manganous phosphate (Mn3(PO4)2) [P21/c, monoclinic]; r²SCAN+U; elastic tensor component C44: 48.5 GPa; elastic tensor component C55: 36.9 GPa; elastic tensor component C66: 29.8 GPa; elastic tensor component C15: -22.1 GPa; elastic tensor component C25: -14.6 GPa; elastic tensor component C35: -18.2 GPa
Ti4C3Bi [R-3m]; r2SCAN; net magnetization: 0.00 μB per atom
Sc3O2F5 [Pnma]; HSE06; calculated Eg: 6.80 eV
K2SrGeO4 [I-4, tetragonal]; r2SCAN; me*: 0.44 m_0
Mg8Zn [I4/mmm, tetragonal]; r2SCAN; average volume per atom: 21.4 A^3/atom
Na3NpV2Se6 [C2/m, monoclinic]; r2SCAN; plasma frequency: 0.45 eV; vF,rms: 0.49 ×10⁵ m/s; resistivity–mean free path product (ρλ): 128 ×10⁻¹⁶ Ω m²; minimum plasma frequency: 0.36 eV; largest principal value of ωp: 0.58 eV; product of resistivity and electron mean free path along the most favourable axis: 89.2 ×10⁻¹⁶ Ω m²
SrSbAs [Cmm2]; r²SCAN+rVV10; Bader partial charge averaged over Sr sites: 1.41 e; Bader partial charge averaged over Sb sites: -0.55 e; Bader partial charge averaged over As sites: -0.86 e
Ti3WMo2B4 [Amm2, orthorhombic]; r2SCAN; mean imaginary dielectric constant ε₂ due to interband transitions at wavelengths of 800 to 2500 nm: 31
SrLa2Te4 [Cmcm, orthorhombic]; r²SCAN+rVV10; distance between the nearest lanthanum and tellurium atoms: 3.13 Å; distance between the nearest strontium and tellurium atoms: 3.27 Å
La7PS5 [Cmcm, orthorhombic]; r²SCAN+rVV10; average volume per atom: 26.1 A^3/atom
Sr2Zn2Sn [C2/m]; r2SCAN; wavelength of the dip in R(λ): 630 nm; reflectance R(λ_dip): 48 %
Pd4Pt2Bi [C2/m, monoclinic]; r2SCAN; reflectance at 450 nm: 60 %; reflectance at 550 nm: 63 %; reflectance at 633 nm: 66 %; reflectance at 650 nm: 67 %